Simulation summary

Al4Ga2PAs5 (P3m1) by PBEsol → atomic volume 22.4 Å3/atom
B6N5P (R32) by rev-vdW-DF2 → average electron effective mass 0.74 m0
InS, sheet by r²SCAN → unit-cell parameter a 3.918 Å, b lattice parameter 11.01 Å, average distance from each atom to its closest neighbor 2.528 Å, distance between the outermost atomic planes 3.098 Å, distance from sulfur to the closest atom in its first coordination shell 2.528 Å, largest S–ligand distance in the first coordination shell 2.584 Å
AlB4As5 (Fmm2) by GFN1-xTB (tight binding) → electronic density of states near the Fermi level (within about 0.2 eV) 0.327 states/eV per atom